DFT results

formula; symmetry; method; average interband contribution to Im(ε) in the 800–2500 nm range
Y₅CSe₄; I4/mmm; r2SCAN; 10
ZnNiZr₂; P4/mmm; r2SCAN; 40